According to r2SCAN+rVV10, a freestanding (100)-oriented ZrO2 thin film 6 cation layers thick, cut from the ferroelectric orthorhombic Pca2_1 phase (polar along c, each face carrying 2 NH3 per 26 Å² surface cell) (remark: not checked against measurements; sensitive to the arrangement of H; the k-mesh can miss a band edge) has an electron affinity (from the bulk band edge, mean of both faces) of -0.07 eV. At the HSE06 on r2SCAN+rVV10 geometries level, a vacuum-separated HfO2 (100) slab containing 7 cation planes and constructed from the antipolar orthorhombic structure (space group Pbca) (indices in the a, b, c = 10.0, 5.2, 5.0 Å setting, adsorbate-free) (remark: not checked against measurements; the k-mesh can miss a band edge) shows an electron affinity (from the bulk band edge, face with the higher vacuum level) of 2.61 eV and an electron affinity (from the bulk band edge, face with the lower vacuum level) of 2.37 eV. According to one-shot HSE06 on r2SCAN+rVV10 orbitals and geometries, a freestanding (111)-oriented Hf0.5Zr0.5O2 thin film 5 cation layers thick, cut from the ferroelectric orthorhombic Pca2_1 phase (polar axis c, Hf and Zr in alternate planes, at +1.5% biaxial strain, with 1 × (OH⁻ added on the positive face and H⁺ added on the negative face) per 47 Å² cell) (remark: not checked against measurements; sensitive to the arrangement of H; the k-mesh can miss a band edge) has an electron affinity (from the bulk band edge, polarization's positive face) of 2.00 eV and an electron affinity (from the bulk band edge, polarization's negative face) of 1.31 eV. At the one-shot HSE06 on r2SCAN+rVV10 orbitals and geometries level, an unsupported (100) slab of rutile TiO2 (space group P42/mnm) containing 6 cation layers (2×2 slab model with a 54 Å² cross section, 3 HF added to each of its two faces) (remark: not checked against measurements; sensitive to the arrangement of H; one-shot gaps come out too wide in this compound; the k-mesh can miss a band edge) shows an electron affinity (from the bulk band edge, mean of both faces) of 4.50 eV.